Calculated properties

When TaRu3 (space group Pm-3m) is calculated with PET-OMAD-S (machine-learned potential) (remark: without LO-TO splitting), the top optical phonon is 215 cm-1.